Computed values

Crystal; Space group; System; Method; Result
BiCoGaO₆; P6₃22, #182; -; r2SCAN+U+rVV10; "calculated density 7.47 g/cm^3; decomposition energy ΔEd (compound minus competing phases) 180 meV atom⁻¹; density of states at the Fermi level 0.02 per eV per atom"
CaCoO₂; P6₃mc, #186; -; r2SCAN+U; "calculated density 4.14 g/cm^3; decomposition energy ΔEd (compound minus competing phases) 90 meV atom⁻¹"
Al₂S₅SrZn; I4/mcm, #140; -; r2SCAN; "calculated density 3.36 g/cm^3; decomposition energy ΔEd (compound minus competing phases) 322 meV atom⁻¹; E_coh 4.02 eV/atom"
InIrO; P3̄, #147; -; r2SCAN; "calculated density 12.16 g/cm^3; decomposition energy ΔEd (compound minus competing phases) 105 meV atom⁻¹; density of states at the Fermi level 0.33 per eV per atom"
CuGaIn₂O₅; P6̄m2, #187; -; r2SCAN; "calculated density 6.55 g/cm^3; E_coh 4.54 eV/atom"
Ba2CuZrN3; P4/nmm; -; r2SCAN+rVV10; "calculated density 5.90 g/cm^3; decomposition energy ΔEd (compound minus competing phases) 41 meV atom⁻¹; E_coh 5.23 eV/atom"
AlO₅Sr₂Y; C2/m, #12; -; r2SCAN+rVV10; "calculated density 5.29 g/cm^3; decomposition energy ΔEd (compound minus competing phases) -3 meV atom⁻¹; E_coh 6.35 eV/atom"
Ga₃MnRb; Pm3̄m, #221; -; r2SCAN; "calculated density 5.25 g/cm^3; E_coh 2.50 eV/atom; density of states at the Fermi level 0.194 per eV per atom"
B₃In₂; Immm, #71; -; r2SCAN; "calculated density 5.69 g/cm^3; decomposition energy ΔEd (compound minus competing phases) 321 meV atom⁻¹; E_coh 4.35 eV/atom; density of states at the Fermi level 0.29 per eV per atom"
As₄Nb₂Sr₃; P2₁/c, #14; -; r2SCAN; "calculated density 5.12 g/cm^3; decomposition energy ΔEd (compound minus competing phases) 115 meV atom⁻¹; E_coh 4.29 eV/atom; density of states at the Fermi level 0.52 per eV per atom"
CCr₂N; C2/m, #12; -; r2SCAN; "calculated density 6.08 g/cm^3; decomposition energy ΔEd (compound minus competing phases) 143 meV atom⁻¹; E_coh 5.13 eV/atom; density of states at the Fermi level 0.65 per eV per atom"
MoO₅Sn; Cc, #9; -; r2SCAN+rVV10; "calculated density 5.93 g/cm^3; decomposition energy ΔEd (compound minus competing phases) 128 meV atom⁻¹; E_coh 5.29 eV/atom"
B₄MnZr; P6/mmm, #191; -; r2SCAN; "calculated density 5.80 g/cm^3; E_coh 6.28 eV/atom; density of states at the Fermi level 0.109 per eV per atom"
Cr₂SnTe₅; P3, #143; -; r2SCAN+rVV10; "calculated density 6.35 g/cm^3; decomposition energy ΔEd (compound minus competing phases) 22 meV atom⁻¹; E_coh 3.27 eV/atom; density of states at the Fermi level 0.37 per eV per atom"
In2WO6; Pbcn; no spin; r2SCAN+rVV10; "calculated density 7.82 g/cm^3; E_coh 5.53 eV/atom"
NaPdZn; P4/mmm; -; r2SCAN; "calculated density 5.09 g/cm^3; decomposition energy ΔEd (compound minus competing phases) 33 meV atom⁻¹; E_coh 2.58 eV/atom; density of states at the Fermi level 0.29 per eV per atom"